DFT results

Calculations on Hf$_{0.5}$Zr$_{0.5}$O$_2$ with the monoclinic P21/c structure, La acceptors on 18.8% of the cation sublattice, O-site vacancies (4.69%) providing charge compensation (σ = 0, single SQS configuration, Hf$_{13}$Zr$_{13}$La$_6$O$_{61}$) with DFT-PBEsol (remark: not checked against measurements; the monoclinic phase is strongly distorted) yield an average ion-clamped dielectric constant ε$_∞$ of 4.97.

With DFT (LDA), we obtain for ZrO$_2$ in the tetragonal P42/nmc structure with Gd replacing 18.8% of the cations, charge-balanced by vacancies on 4.69% of the O sites (σ = 0, single SQS configuration, Zr$_{26}$Gd$_6$O$_{61}$) (remark: not checked against measurements; the tetragonal cell is distorted, and is tetragonal only on average; nearer to cubic than to tetragonal) an average ion-clamped dielectric constant ε$_∞$ of 5.34.

With DFT-HSE06, we obtain for monoclinic (P21/c) ZrO2 with La on 3.12% of the cation sites, Al on 3.12% of the cation sites and compensating vacancies on 1.56% of the O sites (stress-free, one quasi-random Zr30LaAlO63 cell) (remark: not checked against measurements) an average ion-clamped dielectric constant ε$_∞$ of 4.46.

With DFT-PBEsol, we obtain for undoped tetragonal HfO$_2$ (P42/nmc) with charge-uncompensated vacancies on 4.69% of O sites (Hf$_{32}$O$_{61}$ supercell, zero stress) (remark: not checked against measurements; the cell is held, and may deform if free) an average ion-clamped dielectric constant ε$_∞$ of 5.80.

With r2SCAN+rVV10, we obtain for ZrO$_2$, tetragonal, S.G. P42/nmc, 6.25% of cation sites occupied by Si (lattice-matched to the polar phase's (111) plane under +1% biaxial strain, own minimum-energy orientation, cation disorder from a single Zr$_{30}$Si$_2$O$_{64}$ SQS) (remark: not checked against measurements; the tetragonal cell is distorted, and is tetragonal only on average) an average ion-clamped dielectric constant ε$_∞$ of 4.94.

Calculations on polar orthorhombic Hf$_{0.5}$Zr$_{0.5}$O$_2$ (space group 29) with cation-site Dy at 6.25% and compensating O vacancies on 1.56% of the O sublattice (σ = 0, single SQS configuration, Hf$_{15}$Zr$_{15}$Dy$_2$O$_{63}$) with DFT (LDA) (remark: not checked against measurements) yield an average ion-clamped dielectric constant ε$_∞$ of 5.26.

With DFT-PBEsol, we obtain for ZrO$_2$ in the tetragonal P42/nmc structure with La replacing 12.5% of the cations, charge-balanced by vacancies on 3.12% of the O sites (lattice-matched to the polar phase's (001) plane under +2% biaxial strain, own minimum-energy orientation, cation disorder from a single Zr$_{28}$La$_4$O$_{62}$ SQS) (remark: not checked against measurements; the tetragonal cell is distorted, and is tetragonal only on average) an average ion-clamped dielectric constant ε$_∞$ of 5.36.

With DFT (LDA), we obtain for Al-substituted HfO$_2$ in the tetragonal P42/nmc structure (12.5% of cation sites, filled layer by layer in adjacent planes normal to the polar phase's c axis) with charge-balancing vacancies on 3.12% of the O sublattice (Hf$_{28}$Al$_4$O$_{62}$ supercell, zero stress) (remark: not checked against measurements; the tetragonal cell is distorted, and is tetragonal only on average) an average ion-clamped dielectric constant ε$_∞$ of 4.86.

With DFT-HSE06, we obtain for t-phase (P42/nmc) ZrO$_2$ with Si dopants on 6.25% of cation sites and non-charge-compensating vacancies on 3.12% of O sites (σ = 0, single SQS configuration, Zr$_{30}$Si$_2$O$_{62}$) (remark: not checked against measurements) an average ion-clamped dielectric constant ε$_∞$ of 4.97.

Calculations on polar orthorhombic (Pca21) ZrO2 with Tb on 6.25% of the cation sites and compensating vacancies on 1.56% of the O sites (stress-free, one quasi-random Zr30Tb2O63 cell) with DFT-PBEsol (remark: not checked against measurements) yield an average ion-clamped dielectric constant ε$_∞$ of 5.42.

Calculations on polar orthorhombic ZrO$_2$ (space group 29) with cation-site Er at 12.5% and compensating O vacancies on 3.12% of the O sublattice (σ = 0, single SQS configuration, Zr$_{28}$Er$_4$O$_{62}$) with DFT-r2SCAN (remark: not checked against measurements; a more distorted form of the stress-free polar phase is lower) yield an average ion-clamped dielectric constant ε$_∞$ of 4.84.

With r2SCAN+rVV10, we obtain for monoclinic ZrO$_2$ of space group P21/c doped with Gd (6.25% of cation sites) and Ga (6.25% of cation sites), compensated by vacancies on 3.12% of O sites (σ = 0, single SQS configuration, Zr$_{28}$Gd$_2$Ga$_2$O$_{62}$) (remark: not checked against measurements) an average ion-clamped dielectric constant ε$_∞$ of 4.74.

With DFT-PBEsol, we obtain for polar orthorhombic (Pca21) HfO2 with Yb on 18.8% of the cation sites and compensating vacancies on 4.69% of the O sites (stress-free, one quasi-random Hf26Yb6O61 cell) (remark: not checked against measurements; the polar phase is strongly distorted; a more distorted form of the stress-free polar phase is lower) an average ion-clamped dielectric constant ε$_∞$ of 4.92.

Calculations on ZrO$_2$ in the tetragonal P42/nmc structure with Zn replacing 9.38% of the cations, charge-balanced by vacancies on 4.69% of the O sites (σ = 0, single SQS configuration, Zr$_{29}$Zn$_3$O$_{61}$) with DFT-PBEsol (remark: not checked against measurements; the tetragonal cell is distorted, and is tetragonal only on average) yield an average ion-clamped dielectric constant ε$_∞$ of 5.38.

Calculations on polar orthorhombic ZrO$_2$ (space group 29) with cation-site Ba at 3.12% and compensating O vacancies on 1.56% of the O sublattice (σ = 0, single SQS configuration, Zr$_{31}$BaO$_{63}$) with DFT-PBEsol (remark: not checked against measurements) yield an average ion-clamped dielectric constant ε$_∞$ of 5.48.

Calculations on Sr-substituted ZrO$_2$ in the tetragonal P42/nmc structure (6.25% of cation sites, filled layer by layer in adjacent planes normal to the polar phase's c axis) with charge-balancing vacancies on 3.12% of the O sublattice (Zr$_{30}$Sr$_2$O$_{62}$ supercell, zero stress) with DFT (LDA) (remark: not checked against measurements; the tetragonal cell is distorted, and is tetragonal only on average) yield an average ion-clamped dielectric constant ε$_∞$ of 5.39.